First-principles data

amorphous InGaZnO$_4$ cooled from the melt at 3 K/ps, O atom (bonded to 1 In and 2 Zn; 3.59 Å from the defect) at an O vacancy holding one H (charge +1; as H on metal; the missing O was bonded to 1 In, 1 Ga and 2 Zn; nearest metals Zn at 1.8 Å, In at 2.2 Å, Zn at 2.3 Å, Zn at 3.0 Å and Ga at 3.1 Å) by LAK on r²SCAN geometries (remark: such values missed their lab check; a learned potential made the glass) → nuclear quadrupole coupling constant C_Q of ¹⁷O 2.97 MHz